When the recoil ejection of Cl from the surface of Si(100)-(2×1), with one Cl on each dimer atom (kick 25° from the outward normal at a random open azimuth to the Cl atom, which has 1 Cl-Si bond to the surface and is outermost, 1.18 nm² cell at 0 K) is calculated with RPBE on r²SCAN geometries (remark: the same calculation in r2SCAN missed its lab check on differences between elements' cohesive energies), the rigid dissociation energy for loss of neutral Cl (no atoms relaxed) is 3.78 eV.
We ran DFT (r2SCAN) on the recoil ejection of H from the surface of amorphous SiO2 with 2.1 OSiMe3 and 2.1 OH per nm² (1.45 nm² slab at 0 K, outermost H launched along the outward normal, 1 bond to substrate C) (remark: not checked against measurements; a learned potential made the glass) and found that its rigid dissociation energy for loss of neutral H (no atoms relaxed) is 4.80 eV.
We ran DFT (r2SCAN) on the recoil ejection of Mo from the surface of (110) surface of molybdenum, initially bare, with 4.8 hydrogen atoms added per square nanometer (kick along the outward normal to the Mo atom, which has 10 Mo-Mo and 2 Mo-H bonds to the surface and lies 1.10 Å below the highest atom, 0.84 nm² cell at 0 K) (remark: this method missed its lab check on differences between elements' cohesive energies) and found that its rigid dissociation energy for loss of neutral Mo (no atoms relaxed) is 7.49 eV.
We ran RPBE on r²SCAN geometries on the recoil ejection of TiO from the surface of initially bare TiN(100), then modified (N replaced by 2 O: 1.4 per nm²) (kick along the outward normal to the group TiO as a whole, which has 4 Ti-N and 1 Ti-O bonds to the surface and whose Ti lies 1.65 Å below the highest atom, 0.71 nm² cell at 0 K) (remark: not checked against measurements) and found that its ΔE for removal of neutral TiO to infinity (all atoms frozen) is 6.37 eV.
When the recoil ejection of F from the surface of (100) face of Si0.5Ge0.5, 2×1 reconstructed and covered with one hydrogen per dimer atom, after gaining 4.9 HF units per square nanometer (1.22 nm² slab at 0 K, outermost F launched along the outward normal, 1 bond to substrate Si) is calculated with r²SCAN+rVV10 on r²SCAN geometries (remark: not checked against measurements), the rigid dissociation energy for loss of neutral F (no atoms relaxed) is 6.77 eV.
When the recoil ejection of Cu from the surface of (111) surface of copper, initially bare, with 13.7 hydrogen atoms added per square nanometer (kick along the outward normal to the Cu atom, which has 9 Cu-Cu and 3 Cu-H bonds to the surface and lies 0.79 Å below the highest atom, 0.66 nm² cell at 0 K) is calculated with DFT (r2SCAN) (remark: this method missed its lab check on differences between elements' cohesive energies), the rigid dissociation energy for loss of neutral Cu (no atoms relaxed) is 5.24 eV.
When the recoil ejection of S from the surface of monolayer of MoS2 (kick along the outward normal to the S atom, which has 3 S-Mo bonds to the surface and is outermost, 1.40 nm² cell at 0 K) is calculated with HSE06 on r²SCAN geometries (remark: not checked against measurements), the rigid dissociation energy for loss of neutral S (no atoms relaxed) is 6.08 eV.
We ran PBEsol on r²SCAN geometries on the recoil ejection of Cl from the surface of chlorinated monoclinic HfO2(-111), with 2.3 terminal Cl and 6.9 bridging Cl per nm² (Cl recoil perpendicular to and away from the surface, site 0.69 Å below the outermost atom, 2 Cl–Hf surface bonds, cell area 1.31 nm², 0 K) (remark: not checked against measurements) and found that its rigid dissociation energy for loss of neutral Cl (no atoms relaxed) is 5.55 eV.